Computed values

ScMg2Pt3 in P4/mmm / r2SCAN meta-GGA / Drude plasma frequency 6.19 eV / rms Fermi velocity ⟨v_F²⟩^(1/2) 9.23 ×10⁵ m/s / ρλ 12.3 ×10⁻¹⁶ Ω m² / ω_p,min 4.27 eV / maximum plasma energy ħω_p 6.96 eV / figure of merit ρλ along the optimal transport axis 10.2 ×10⁻¹⁶ Ω m²
CoLa₅Zn₂ in Pbam / r2SCAN meta-GGA / ε_2^inter(0.5 eV) 71 / ε_2^inter(0.75 eV) 45 / ε_2^inter(1 eV) 40 / ε_2^inter(1.25 eV) 37 / ε_2^inter(1.5 eV) 30 / ε_2^inter(2 eV) 21
BaFe₂O₁₂Se₄ in P2/c / r²SCAN+U / electric field gradient V_zz at Ba -5.26 ×10²¹ V/m² / (V_xx − V_yy)/V_zz at the Ba site 0.03 / magnitude of C_Q(Ba) 30.0 MHz / max. NQR freq. (Ba) 15.0 MHz
Na₂PaPo₃ in C2/m / r²SCAN+rVV10 shifted to the HSE06 gap / refractive index at 589 nm normal to the ab plane 2.71 / b-axis refractive index at 589 nm 2.90 / index of refraction along a at a wavelength of 589 nm 2.91
GeScTe in P4/nmm / r2SCAN meta-GGA / rigidity modulus 41.7 GPa / E 103 GPa / Poisson's ratio ν 0.24 / ρ_calc 6.09 g cm⁻³ / modulus of hydrostatic compression 63.4 GPa / universal anisotropy index A^U 0.72
NiNb2Te2O10 in P-1 / HSE06 hybrid DFT / largest absolute integrated magnetization in any Ni atomic sphere 1.73 μ_B
Al₂BaGe₂La in P3̄m1 / r2SCAN meta-GGA / magnitude of C_Q(La) 24.6 MHz / max. NQR freq. (La) 5.27 MHz / electric field gradient V_zz at Al -0.47 ×10²¹ V/m² / (V_xx − V_yy)/V_zz at the Al site 0.00 / magnitude of C_Q(Al) 1.65 MHz / max. NQR freq. (Al) 0.495 MHz
Ba₂MnSbSe₅ in Cmc2₁ / r²SCAN+rVV10 / distance between the nearest manganese and selenium atoms 2.41 Å / distance between the nearest antimony and selenium atoms 2.61 Å / distance between the nearest barium and selenium atoms 3.24 Å
Au₂NpSi₂ in I4/mmm / r2SCAN meta-GGA / maximum integrated spin magnetization within an atomic sphere 3.84 μ_B
P₆Rb₄Se₁₈Th₂ in P1̄ / r²SCAN+rVV10 / computed bandgap energy 1.79 eV
CdGaO₅Sb in C2/c / r2SCAN meta-GGA / E_hull 21 meV atom⁻¹ / crystal binding energy relative to isolated atoms 4.28 eV atom⁻¹ / ρ_calc 6.37 g cm⁻³ / ΔE_f with SOC -1.688 eV atom⁻¹
HfLa₂O₆Zn in R3̄ / r2SCAN meta-GGA / Hf 5d orbital occupancy per atom 1.7 / Hf 5d-band center vs. VBM (occupied states) -3.11 eV / O 2p orbital occupancy per atom 4.9 / O 2p-band center vs. VBM (occupied states) -2.17 eV
RhSc₅Zn₄ in P4/mmm / r2SCAN meta-GGA / C11 125 GPa / C12 79.2 GPa / C13 72.8 GPa / C33 124 GPa / C44 68.2 GPa / C66 68.8 GPa
HfNTi in C2/m / r2SCAN meta-GGA / average Bader charge of Hf 0.76 e / average Bader charge of Ti 1.16 e / average Bader charge of N -1.93 e
Ag₂AlY₂ in Immm / r2SCAN meta-GGA / Y atomic magnetic moment μ(Y) 0.09 μ_B
AgLiSc₂Se₄ in P2/m / HSE06 hybrid DFT / computed min. direct gap 2.18 eV / computed band gap with SOC 1.78 eV